formula, theory, remark, result
"Ge–In₀.₃₁₂₅Ga₀.₆₈₇₅As₀.₆₈₇₅Sb₀.₃₁₂₅ heterointerface, (110) orientation, at the in-plane lattice constant of In₀.₃₁₂₅Al₀.₂₅Ga₀.₄₃₇₅As", HSE06 + spin-orbit coupling, -, VBM of Ge relative to In₀.₃₁₂₅Ga₀.₆₈₇₅As₀.₆₈₇₅Sb₀.₃₁₂₅ 0.202 eV; theoretical band gap E_g of Ge 0.201 eV
NaCl(100) [Fm3̄m] covered by CaAg(001) [Cmcm], r2SCAN+rVV10, -, smallest cross-interface atomic separation 2.96 angstrom; interface dipole barrier 1.26 eV
interface between TiAl(101) and AlF₃(112̄0) (rhombohedral trifluoride structure), r2SCAN+rVV10, -, film–substrate separation 1.65 angstrom
SiGe(110) [F4̄3m] on a PdSe₂(001) [Pbca] substrate, r2SCAN+rVV10 with HSE06 band edges, -, VBM of SiGe relative to PdSe₂ -0.210 eV
ZnSe(110) [F4̄3m] on a BaTiO₃(010) [Amm2] substrate, r2SCAN+rVV10 with HSE06 band edges, -, VBM of ZnSe relative to BaTiO₃ 2.65 eV; CBM of ZnSe relative to BaTiO₃ 1.48 eV
Pm(0001) [P6₃/mmc] covered by Rh(111) [Fm3̄m], r2SCAN+rVV10, -, ideal work of separation (W_sep) 4.29 J/m^2; smallest cross-interface atomic separation 2.54 angstrom; work function difference (Rh minus Pm) 1.87 eV
I4/mcm CuAl2(110) on P3121 GaPO4(0001), r2SCAN+rVV10, -, smallest cross-interface atomic separation 1.75 angstrom; interface dipole barrier -1.11 eV
Fm-3m PtIn2(111) on P63/m Si3N4(0001), r2SCAN+rVV10 with HSE06 band edges, this method failed a lab check: a barrier's change between two metals on one substrate, electron Schottky barrier 5.01 eV; hole Schottky barrier 0.783 eV
Te(101̄0) [P3₁21] covered by CuAlS₂(110) [I4̄2d], r2SCAN+rVV10, -, ideal work of separation (W_sep) 0.292 J/m^2; smallest cross-interface atomic separation 2.74 angstrom; interface dipole barrier 1.02 eV
CdTe/Zn0.3125Cd0.0625Mg0.625Te on CdTe(001), HSE06 + spin-orbit coupling, -, CBM of Zn₀.₃₁₂₅Cd₀.₀₆₂₅Mg₀.₆₂₅Te relative to CdTe 0.667 eV; VBM of CdTe relative to Zn₀.₃₁₂₅Cd₀.₀₆₂₅Mg₀.₆₂₅Te 0.329 eV; theoretical band gap E_g of CdTe 1.27 eV; theoretical band gap E_g of Zn₀.₃₁₂₅Cd₀.₀₆₂₅Mg₀.₆₂₅Te 2.26 eV
C(100) [Fd3̄m] covered by MoTe₂(0001) [P6₃/mmc], r2SCAN+rVV10, -, smallest cross-interface atomic separation 2.33 angstrom
RbI(110) [Fm3̄m] covered by Mg₂Si(110) [Fm3̄m], r2SCAN+rVV10, -, ideal work of separation (W_sep) 0.321 J/m^2; smallest cross-interface atomic separation 2.86 angstrom; interface dipole barrier 1.73 eV